Calculated properties

| Crystal | Space group | Case | Method | Remark | top zone-centre optical mode [cm⁻¹] |
|---|---|---|---|---|---|
| Hg6STe5 | C222, orthorhombic | - | r2SCAN | without LO-TO splitting | 223 |
| MnRu3Ga2 | P-3m1 | on the lattice of MnNi3Ga2 | HSE06 | without LO-TO splitting | 291 |
| Mo8Pd | I4/mmm, tetragonal | - | r2SCAN | without LO-TO splitting | 269 |
| α-Li3BN2 | - | at 15 GPa | PET-OMat-S (machine-learned potential) | without LO-TO splitting | 1793 |